ML SnS (SnS structure), in a form with the polar displacement turned along the zigzag axis, on the polar form's lattice / r2SCAN+rVV10 (remark: not checked against measurements) / total energy minus that of the polar form 114.15 meV per 4-atom cell
clean (0001) surface of cobalt, C atom (bonded to H and 2 O) of intact adsorbed HCOOH, surface coverage 1.19 nm⁻² / r2SCAN+rVV10 / d(C–H) 1.09 Å / distance from C to its nearest bonded O neighbour 1.23 Å / maximum C–O bond length 1.30 Å / height above the topmost non-hydrogen atom of the adsorbate-free surface 3.1 Å
amorphous Ta2O5 surface bearing 4.7 OH groups per nm², H2O adsorbed on a full inhibitor layer of aniline (bound by aniline + OH* → C6H6N* + H2O; 3.9 per nm²), 1.27 nm² supercell / ωB97M-V//r2SCAN+rVV10 (remark: r2SCAN+rVV10 missed its lab check on layers' densities and losses; one patch of a glass that a learned potential made; the slab has a lower form) / molecular adsorption energy (negative if bound) -0.86 eV
B in place of one Al atom in the top plane of the Al-terminated θ-CuAl2(001) surface, B relaxes off the site / r2SCAN+rVV10 on rescaled rev-vdW-DF2 geometries (remark: the same calculation in rev-vdW-DF2 missed its lab check on pure metals) / E_subst for B replacing Al, with μ(B) = E(BH3, gas) − (3/2)E(H2, gas) and μ(Al) = E(solid Al) per atom 0.30 eV
single gas-phase pair of neutral Na and Fe atoms, lowest electronic state found, relative to the separated-atom limit / scalar-relativistic LDA (remark: not checked against measurements) / interatomic potential at 0.15 Å 9814.1 eV / interatomic potential at 0.2 Å 5577.8 eV / interatomic potential at 0.25 Å 3502.0 eV / interatomic potential at 0.3 Å 2370.7 eV / interatomic potential at 0.35 Å 1614.1 eV / interatomic potential at 0.4 Å 1108.7 eV
(3 NH2 + 1 NH3) per 4 top Al atoms on AlN(0001), reaction N-H* + MoCp2H2 → N-MoH2(C5H5)* + CpH (MoCp2H2 = bis(cyclopentadienyl)dihydridomolybdenum), lateral cell area 1.00 nm², under 10 Pa of gas / transition-state theory on r2SCAN+rVV10 (remark: this method missed its lab check on sticking probabilities; other bonds change too; the polar slab has an unscreened field) / log₁₀ of the net reaction rate per surface site (s⁻¹) at 150 °C, side reactions ignored -31.2 / log₁₀ of the net reaction rate per surface site (s⁻¹) at 250 °C, side reactions ignored -25.3 / log₁₀ of the net reaction rate per surface site (s⁻¹) at 350 °C, side reactions ignored -21.3 / log₁₀ of the net reaction rate per surface site (s⁻¹) at 450 °C, side reactions ignored -18.4
monoclinic (P21/c) HfO2 with Al on 6.25% of the cation sites, Ti on 3.12% of the cation sites and compensating vacancies on 1.56% of the O sites, stress-free, one quasi-random Hf29Al2TiO63 cell / r2SCAN+rVV10 (remark: not checked against measurements) / E − E_Pca2_1 -37.2 meV per formula unit
the gas-phase dissociative electron attachment e⁻ + ZrHCl2 → ZrCl2⁻ + H / ωB97M-V//ωB97X-D3(BJ) (remark: not checked against measurements) / thermodynamic threshold energy at 0 K 1.56 eV
CH3C(CH2)CH3 adsorbed on Ru(0001) / detailed balance with unit sticking on optB88-vdW//rev-vdW-DF2 (remark: the same calculation in rev-vdW-DF2 missed its lab check on binding energies) / log10 k_des(200 °C) in s⁻¹ 3.1 / log10 k_des(300 °C) in s⁻¹ 5.6 / log10 k_des(400 °C) in s⁻¹ 7.3
CH3N(CH2)CHCHNCH3* dissociation to CH3N(CH)CHCHNCH3* + H* on the CoSi(100) surface exposing both Co and Si / RPBE//rev-vdW-DF2 (remark: not checked against measurements) / ΔEr (each adsorbed species calculated separately) -0.05 eV
α-AlF3(11-20) surface, reaction Al* + 3 F* + 2 H2(g) → Al vacancy + AlH2F(g) + 2 HF(g) at a top Al atom (originally bonded to 5 F), 1.39 nm² surface cell / r2SCAN+rVV10 (remark: this method missed its lab check on which materials etch) / total reaction energy per atom removed 7.75 eV
a-In-Ga-O (cation ratio In:Ga = 3:1), hydroxyl's O at interstitial H (charge +1) / r2SCAN with a full core hole (remark: such values missed their lab check; a learned potential made the glass; some sites aren't minima in HSE06; some sites include a lasting rearrangement of the glass) / O K-edge XAS centroid (528–548 eV, 1 eV broadening, calibrated to the measured ZnO peak, averaged over 16 sites) 539.34 eV / lowest O K-edge XAS centroid among 16 sites (528–548 eV window, 1 eV broadening, aligned to the experimental peak of ZnO) 538.91 eV / O K-edge XANES centroid energy (max. of 16 sites, range 528–548 eV, broadening 1 eV, calibrated to the expt. ZnO peak) 540.26 eV / 1σ width of the distribution of O K-edge spectral centroids over 16 absorbing sites 0.36 eV / centroid of the O K-edge X-ray absorption spectrum from 528 to 548 eV, broadened by 1 eV, aligned to the experimental peak of ZnO and averaged over the 4 O sites coordinated by 2 In and 1 Ga 539.58 eV / centroid of the O K-edge X-ray absorption spectrum between 528 and 548 eV, broadened by 1 eV, aligned to the experimental peak of ZnO and averaged over the 9 sites where O is coordinated by 3 In 539.22 eV